Computed values

Crystal  Space group  Functional  Electron occupation of the 5d subshell per lutetium atom  Normalized first moment of the occupied Lu 5d projected density of states about the VBM [eV]  Electron occupation of the 4f subshell per lutetium atom  Normalized first moment of the occupied Lu 4f projected density of states about the VBM [eV]  Electron occupation of the 2p subshell per boron atom  Normalized first moment of the occupied B 2p projected density of states about the VBM [eV]
Lu$_3$B$_5$O$_{12}$  Pmna  r2SCAN  1.1  -3.26  14  -1.87  1.0  -5.58